Calculated properties

Crystal; Symmetry; System; experimental value; Theory; Remark; Result
AgAl; P63/m; (0001) surface, 9.4 Å film; -; SCAN+rVV10; doubtful: it includes the strain energy of another functional's geometry; E_surf 0.99 J m⁻²
Sr2Cu2GeSi; P4mm, No. 99; -; -; DFT (r2SCAN); -; V/N 22.1 Å^3/atom
CsAlSe2(110) slab; Ama2, No. 40; film thickness 13.8 Å; -; N12-SX; -; theoretical minimum vertical band gap 3.389 eV
Ni6Zn2N; -; (111) film, about 12 Å thick (on the ordered crystal's own axes), with Cu for the outermost Ni; -; DFT (r2SCAN); -; work function Φ 4.93 eV
CdSn3Se4; P4/mmm, No. 123; -; -; BLYP; -; theoretical bandgap energy 0.00 eV
VCr2Mn(110) slab; F-43m, No. 216; film thickness 10.0 Å; -; SevenNet-l3i5 (machine-learned potential); -; E_surf 3.08 J m⁻²
Be2Zn3Se5; R3m; (11-20) surface, 7.7 Å film; -; DFT-LDA; -; electron affinity (EA) 3.84 eV
Ca2ScPd3As4; P-4m2, No. 115; Sc-site Lu, 1 in every 4 substituted; -; DFT (r2SCAN); -; "a-axis length 4.279 Å; c 10.97 Å; doped-site bond distance d_avg, averaged over the 8 nearest neighbours 2.886 Å; ΔV_atom/V_atom 0.720 %"
cubic Laves phase TaCr2; -; Ta-site Mg, 1 in every 8 substituted; -; DFT (PBEsol); -; substitutional energy 1.36 eV
Y3PdZn2; P4/mmm, No. 123; -; -; SG4; -; density of states within about 0.2 eV of the Fermi energy 0.698 states/eV per atom
Ge3Si2; I-4m2, No. 119; Si-site Sn (site 1 of 2), 1 in every 20 substituted; Si0.4Ge0.6 (alloy, amorphous): optical gap 1.41 eV (film, hydrogenated alloy); hybrid DFT (HSE06); -; "theoretical width of the largest electronic gap close to EF 0.971 eV; theoretical energy of the lowest unoccupied state relative to the highest occupied state 0.971 eV"
InGaAl5P7; R3m, No. 160; -; -; DFT (r2SCAN); -; "a-axis length 3.912 Å; c 67.20 Å"
Na2ScTlCl6; R3; -; -; DD-r2SCANH; -; "theoretical width of the largest electronic gap close to EF 6.647 eV; theoretical energy of the lowest unoccupied state relative to the highest occupied state 6.647 eV"
YAuSi(11-20) slab; P6_3mc, No. 186; film thickness 4.3 Å; -; hybrid DFT (HSE06); -; theoretical minimum vertical band gap 0.906 eV
alpha-AgVO3; -; -; -; hybrid DFT (HSE06); -; theoretical bandgap energy 3.13 eV
ReTe2; -; neutral vacancy on the Te sublattice (site 3 of 4) in a sheet, supercell of 36 atoms, under tellurium-rich conditions; -; hybrid DFT (HSE06); -; E_f 2.71 eV
CaCoSi; P4/nmm; Rh substituting for Co, 1 in 8; -; WC; -; density of states within about 0.4 eV of the Fermi energy 0.605 states/eV per atom
Li2SnS2Se; Cmc2_1, No. 36; -; -; PET-OMAD-S (machine-learned potential); -; V/N 22.9 Å^3/atom
InSnSb; R3m; -; -; DFT (PBEsol); -; "density of states within about 0.2 eV of the Fermi energy 0.427 states/eV per atom; Hill-averaged shear modulus GH 18.58 GPa; modulus of elasticity (Hill average) 48.29 GPa; C11 58.22 GPa; C12 26.87 GPa; C13 31.89 GPa"
Sc2Zr2BiAs; I4mm; P substituting for Bi, 1 in 5; -; PET-OMat-S (machine-learned potential); -; substitutional energy -1.68 eV
Rb2Po3; Cc, No. 9; -; -; DFT (PBEsol); -; "a-axis length 8.604 Å; cell length b 11.69 Å; c 8.399 Å"
NbS2; P-6m2, No. 187; atomically thin sheet, 3L; -; HSEsol; -; work function Φ 6.41 eV
ZnSbI; C2/c, No. 15; -; -; HSE06+D3(BJ); -; "theoretical width of the largest electronic gap close to EF 1.179 eV; theoretical energy of the lowest unoccupied state relative to the highest occupied state 1.179 eV"
V2Pd3(110) slab; I4/mmm, No. 139; film thickness 7.6 Å; -; DFT-LDA; doubtful: it includes the strain energy of another functional's geometry; E_surf 2.87 J m⁻²
SrZrO3; C2/c, No. 15; -; -; DFT (PBEsol); -; theoretical minimum vertical band gap 4.129 eV
Sr4PbSe5(100) slab; I4/m, No. 87; film thickness 9.8 Å; -; hybrid DFT (HSE06); -; "mean distance to the closest neighbouring atom 2.990 Å; separation of the film's two opposite outermost atomic planes 8.904 Å; minimum distance between any two atoms 2.860 Å"
V3W6Cr2(110) slab; C2/m, No. 12; film thickness 8.5 Å; -; DFT (r2SCAN); -; "mean distance to the closest neighbouring atom 2.521 Å; separation of the film's two opposite outermost atomic planes 7.419 Å; minimum distance between any two atoms 2.372 Å"
IrCo2Al4; Cmmm; -; -; DFT (r2SCAN); -; incompressibility 176 GPa
V3GaC2; P6_3/mmc, No. 194; neutral vacancy on the Ga sublattice, vs. pure elements, 48 atoms/cell; -; DFT-LDA; doubtful: it includes the strain energy of another functional's geometry; E_f 2.72 eV
Ba9Ga4; I4/m, No. 87; -; -; DFT (PBEsol); -; formation energy per atom -0.25 eV atom⁻¹
Hf4ZrS8Te2; -; sheet; -; DFT (r2SCAN); -; "a-axis length 3.729 Å; cell length b 32.12 Å; vertical distance between the top and bottom atoms 4.057 Å"
Pb2TiSnO6; I4mm, No. 107; -; -; TPSS; -; me* 0.32 m_0